Computed values

| Formula | Space group | System | Functional | Remark | Result |
|---|---|---|---|---|---|
| (100)-oriented CoCeSb<sub>2</sub> surface | P4/nmm | 6.5 Å film | PET-OMat-S (machine-learned potential) | - | surface energy 0.82 J/m² |
| PtB | Fmmm | - | DFT (PBEsol) | doubtful: two programs disagree under PBEsol | refractive index at 193 nm 1.489 |
| (010)-oriented Al<sub>2</sub>Ni<sub>2</sub>CoTi surface | Cmmm | 18.6 Å film | HISS | - | work function 5.06 eV |
| ScLa<sub>3</sub>O<sub>6</sub> | R3 | - | r2SCAN-L | doubtful: the cell isn't fully relaxed | mean electron effective mass 1.04 electron masses |
| CuPt<sub>3</sub> | R-3m | - | DFT (PBEsol) | - | formation energy -0.07 eV per atom |
| (101)-oriented GaZnHf<sub>4</sub> surface | P4/mcc | 8.1 Å film | r2SCAN+SOC | doubtful: it includes the strain energy of another functional's geometry | surface energy 1.93 J/m² |
| Sc<sub>2</sub>Ba<sub>3</sub>Sb<sub>4</sub> | C2/m | neutral vacant antimony site (Va<sub>Sb</sub>) (3-fold site), 36-atom cell | r2SCAN meta-GGA | - | theoretical gap between filled and empty levels 0.144 eV |
| PdRh<sub>2</sub>Ru | P4/mmm | - | r2SCAN+SOC | - | density of states within about 0.2 eV of the Fermi level 1.121 states/eV per atom; mean Fermi velocity 4.479 10⁵ m/s |
| Al<sub>7</sub>Ag<sub>5</sub> | Cmmm | tin substitutional on aluminum (Sn<sub>Al</sub>) (next to 7 Ag and 5 Al), 14.3% Sn | DFT (PBEsol) | - | density of states within about 0.4 eV of the Fermi level 0.293 states/eV per atom |
| fluorite-type Al<sub>2</sub>Pt | - | lithium substitutional on platinum (Li<sub>Pt</sub>), 1 in 16 | MS0 | doubtful | substitution energy 3.62 eV |
| (11-20)-oriented Cu<sub>3</sub>NiCo<sub>3</sub> surface | R3m | 4.9 Å film | MACE-MPA-0 (machine-learned potential) | - | surface energy 2.03 J/m² |
| Cu<sub>2</sub>PtMn | P4/mmm | - | DFT (PBEsol) | - | density of states within about 0.4 eV of the Fermi level 0.424 states/eV per atom; spin polarisation near the Fermi level -33.28 %; largest spin moment on one atom 3.853 μB |
| (11-20)-oriented Ga<sub>3</sub>B<sub>2</sub>NP<sub>4</sub> surface | R3m | 6.9 Å film | MACE-MPA-0 (machine-learned potential) | - | surface energy 0.47 J/m² |
| (10-10)-oriented Pt<sub>2</sub>IrY<sub>3</sub>Mg<sub>3</sub> surface | P-62m | 12.6 Å film | HISS | - | density of states within about 0.2 eV of the Fermi level 0.486 states/eV per atom |
| Y<sub>4</sub>P<sub>3</sub>Se | I4/mmm | neutral phosphorus self-interstitial (P<sub>i</sub>), 32-atom cell | r2SCAN meta-GGA | - | largest shift of a host atom 0.343 Å |
| (110)-oriented AlNiGe surface | F-43m | 9.9 Å film | r2SCAN meta-GGA | - | work function 4.73 eV |
| SnGeSeTe | R3m | - | DFT (PBEsol) | doubtful: the gap is so narrow that the bands may be inverted | mean electron effective mass 0.12 electron masses |
| (100)-oriented PtRuTa<sub>2</sub> surface | I4/mmm | 8.1 Å film | HISS+SOC | - | theoretical band gap 0.00 eV |
| In<sub>8</sub>FeLa<sub>2</sub> | P4/mmm | nickel substitutional on iron (Ni<sub>Fe</sub>), 1 in 4 | r2SCAN meta-GGA | not the ground state | lattice constant a 4.730 Å; lattice constant c 12.43 Å; mean distance from the doped site to its 8 nearest neighbours 2.751 Å; change in volume per atom -0.456 % |
| CuAu-type IrNb | - | tantalum substitutional on niobium (Ta<sub>Nb</sub>), 1 in 16 | r2SCAN meta-GGA | - | density of states within about 0.4 eV of the Fermi level 0.787 states/eV per atom |
| (11-20)-oriented AlAuHf surface | P-6m2 | 8.8 Å film | DFT (PBEsol) | - | density of states within about 0.2 eV of the Fermi level 0.822 states/eV per atom |
| Mo2SSe2Te | - | Br substituting for S in a sheet, 25% Br | r2SCAN meta-GGA | - | net spin moment of the cell 1 μB; largest spin moment on one atom 0.584 μB |
| TiAuZn2 | F-43m | (110) surface, 4.4 Å film | DFT-LDA | - | theoretical band gap 0.00 eV |
| Mn<sub>4</sub>As<sub>6</sub>S<sub>3</sub> | R3m | - | PBEsol+DMFT | - | largest lasting moment of a d shell in the paramagnet 0.090 μB; largest instantaneous moment of a d shell 1.951 μB |
| BeCsCl<sub>3</sub> | C2/m | bromine substitutional on chlorine (Br<sub>Cl</sub>) (3-fold site), 1 in 18 | SCAN+rVV10 | doubtful: it includes the strain energy of another functional's geometry | substitution energy 0.53 eV |
| CuAgYMg | F-43m | neutral vacant silver site (Va<sub>Ag</sub>), 32-atom cell | r2SCAN meta-GGA | - | mean outward shift of the defect site's first shell of neighbours -0.058 Å; largest shift of a host atom 0.229 Å |
| CaLa<sub>2</sub>CSn | P2/m | gallium substitutional on tin (Ga<sub>Sn</sub>), 1 in 6 | DFT (PBEsol) | - | density of states within about 0.4 eV of the Fermi level 0.510 states/eV per atom |
| PbAgNa<sub>2</sub>Cl<sub>6</sub> | R3 | neutral vacant chlorine site (Va<sub>Cl</sub>) (site 1 of 2), 30-atom cell, from the pure elements | PET-MAD-S 1.6 (machine-learned potential) | - | formation energy 0.80 eV |
| RbCuCl3 | C2/c | neutral Cl vacancy (site 2 of 3), 40-atom cell, from the pure elements | DFT-LDA | doubtful: it includes the strain energy of another functional's geometry | formation energy 2.37 eV |
| (101)-oriented ZnMg<sub>2</sub>Ba<sub>3</sub> surface | P4/mmm | 11.7 Å film | r2SCAN meta-GGA | - | work function 2.59 eV |
| Ca3HfPd4 | P4/mmm | neutral C interstitial, 32-atom cell | HSE06 hybrid DFT | - | density of states within about 0.4 eV of the Fermi level 0.381 states/eV per atom |
| Pb<sub>3</sub>BaS<sub>4</sub> | P4/mmm | - | r2SCAN meta-GGA | - | volume 28.3 Å³ per atom |